| Crystal | Symmetry | Case | Functional | Remark | Result |
|---|---|---|---|---|---|
| Ta-Nb-Co-Al compound TaNb<sub>2</sub>Co<sub>8</sub>Al | No. 160 | uniaxial [0001] strain of +0.5% | GGA-PBEsol | - | density of states within about 0.4 eV of the Fermi level 1.336 states/eV per atom; largest spin moment on one atom 0.002 μB; energy relative to the unstrained cell 0.294 meV/atom; uniaxial stress, positive in tension 1.658 GPa |
| Ga<sub>8</sub>Si<sub>3</sub>GeO<sub>4</sub> | No. 5 | - | r²SCAN | - | density of states within about 0.4 eV of the Fermi level 0.089 states/eV per atom |
| InSbSe<sub>4</sub> | No. 1 | - | HSE06+D3(BJ) | - | density of states within about 0.4 eV of the Fermi level 0.286 states/eV per atom |
| copper cobalt gallium selenide (Cu<sub>2</sub>CoGaSe<sub>4</sub>) | No. 42 | parallel spins | LDA | - | density of states within about 0.4 eV of the Fermi level 0.615 states/eV per atom; spin polarisation near the Fermi level -16.79 %; largest spin moment on one atom 1.400 μB |
| Y<sub>6</sub>AsP<sub>4</sub>Bi | No. 12 | uniaxial [001] strain of -0.8% | r²SCAN | - | density of states within about 0.4 eV of the Fermi level 0.108 states/eV per atom; energy relative to the unstrained cell 0.629 meV/atom; uniaxial stress, positive in tension -0.997 GPa |
| zirconium tantalum carbide (Zr<sub>3</sub>TaC<sub>2</sub>) | No. 164 | - | GGA-PBEsol | - | density of states within about 0.4 eV of the Fermi level 0.772 states/eV per atom |
| IrPtRh4Ni2Al8 | Imm2 | - | AM05 | - | density of states within about 0.4 eV of the Fermi level 0.459 states/eV per atom |
| Co6PtGe4 | P3m1 | +1.5% biaxial strain in the (0001) plane | HSE | doubtful: this method may have relaxed the cell to another structure than the given one | density of states within about 0.4 eV of the Fermi level 0.279 states/eV per atom; spin polarisation near the Fermi level -12.88 %; largest spin moment on one atom 2.005 μB; energy relative to the unstrained cell 5.657 meV/atom; mean in-plane stress, positive in tension 4.142 GPa |
| Ba-Mg-Au-Zn compound BaMgAu<sub>2</sub>Zn | No. 22 | F222-ordered | r²SCAN | - | density of states within about 0.4 eV of the Fermi level 0.447 states/eV per atom; energy relative to the I-4m2 order 2.206 meV/atom |
| AgCu2GaS4 | Pmn21 | - | BLYP | - | density of states within about 0.4 eV of the Fermi level 0.660 states/eV per atom |
| Ta-W-Al compound Ta<sub>6</sub>W<sub>5</sub>Al | No. 71 | - | HSE | - | density of states within about 0.4 eV of the Fermi level 0.575 states/eV per atom |
| CGe<sub>14</sub>Si | No. 156 | - | r²SCAN | - | density of states within about 0.4 eV of the Fermi level 0.061 states/eV per atom |
| SnSeTe | No. 1 | - | rev-vdW-DF2 | - | density of states within about 0.4 eV of the Fermi level 0.515 states/eV per atom |
| plutonium boride (PuB<sub>12</sub>) | No. 225 | uniaxial [001] strain of +3% | HSE | - | density of states within about 0.4 eV of the Fermi level 0.106 states/eV per atom; spin polarisation near the Fermi level 16.27 %; largest spin moment on one atom 4.305 μB |
| Fe2Pt3Pd7 | C2/m | - | HSE | - | density of states within about 0.4 eV of the Fermi level 0.502 states/eV per atom; spin polarisation near the Fermi level -48.68 %; largest spin moment on one atom 3.813 μB |
| C<sub>10</sub>H<sub>8</sub>Cl<sub>2</sub>AgI<sub>2</sub>N<sub>2</sub> | No. 2 | - | r²SCAN+D3(BJ) | doubtful: a missing or small moment may come from starting with too little spin, or none | density of states within about 0.4 eV of the Fermi level 0.110 states/eV per atom |
| Mn12Ge5 | R32 | - | GGA-PBEsol | doubtful | density of states within about 0.4 eV of the Fermi level 0.998 states/eV per atom; spin polarisation near the Fermi level 2.30 %; largest spin moment on one atom 1.905 μB |
| La<sub>2</sub>SbSe | No. 166 | - | GGA-PBEsol | - | density of states within about 0.4 eV of the Fermi level 0.448 states/eV per atom |
| Fe-Pt-Mn compound Fe<sub>5</sub>Pt<sub>6</sub>Mn | No. 65 | - | r²SCAN | - | density of states within about 0.4 eV of the Fermi level 0.612 states/eV per atom; spin polarisation near the Fermi level -51.80 %; largest spin moment on one atom 3.975 μB |
| TaPt<sub>4</sub>S<sub>7</sub>Se<sub>3</sub> | No. 156 | - | MS0 | - | density of states within about 0.4 eV of the Fermi level 0.153 states/eV per atom |
| Ni3P | I-4 | +1.2% uniaxial strain along [001] | LDA | - | density of states within about 0.4 eV of the Fermi level 0.654 states/eV per atom |
| hafnium titanium rhodium silicide (Hf<sub>3</sub>TiRh<sub>4</sub>Si<sub>4</sub>) | No. 6 | - | optB88-vdW | - | density of states within about 0.4 eV of the Fermi level 0.657 states/eV per atom |
| Ni<sub>3</sub>GeS<sub>4</sub> | No. 7 | - | r²SCAN | - | density of states within about 0.4 eV of the Fermi level 0.607 states/eV per atom; energy relative to the I-42m order 23.60 meV/atom |
| zirconium iridium arsenide (ZrIrAs) | No. 129 | - | HSE | - | density of states within about 0.4 eV of the Fermi level 0.420 states/eV per atom |
| calcium rhenium oxide (Ca<sub>3</sub>Re<sub>2</sub>O<sub>7</sub>) | No. 139 | - | r²SCAN | - | density of states within about 0.4 eV of the Fermi level 0.360 states/eV per atom |
| Ti<sub>5</sub>Ge<sub>3</sub>O | No. 193 | - | r²SCAN | - | density of states within about 0.4 eV of the Fermi level 0.532 states/eV per atom |
| cobalt indium manganese sulfide (Co<sub>2</sub>In<sub>3</sub>MnS<sub>8</sub>) | No. 166 | - | GGA-PBEsol | - | density of states within about 0.4 eV of the Fermi level 0.623 states/eV per atom; spin polarisation near the Fermi level -49.56 %; largest spin moment on one atom 2.608 μB |
| Fe-Al-Ga compound Fe<sub>9</sub>Al<sub>2</sub>Ga | No. 12 | C2/m-ordered | r²SCAN | - | density of states within about 0.4 eV of the Fermi level 0.757 states/eV per atom; spin polarisation near the Fermi level -52.56 %; largest spin moment on one atom 2.504 μB |
| Mn-Fe-Ni-Pd compound Mn<sub>3</sub>Fe<sub>9</sub>NiPd<sub>2</sub> | No. 8 | keeping the Mn<sub>3</sub>Fe<sub>9</sub>Co<sub>2</sub>Ni lattice | GGA-PBEsol | doubtful | density of states within about 0.4 eV of the Fermi level 1.381 states/eV per atom; spin polarisation near the Fermi level 3.33 %; largest spin moment on one atom 0.986 μB |
| ScPd2Ni | P4/mmm | no spin | WC | - | density of states within about 0.4 eV of the Fermi level 0.950 states/eV per atom |
| C<sub>14</sub>H<sub>8</sub>AuP<sub>6</sub>O<sub>2</sub> | No. 2 | under 3 GPa pressure | rVV10 | - | density of states within about 0.4 eV of the Fermi level 0.092 states/eV per atom |
| gallium aluminum telluride (Ga<sub>2</sub>AlTe<sub>4</sub>) | No. 39 | - | MVS | - | density of states within about 0.4 eV of the Fermi level 0.210 states/eV per atom |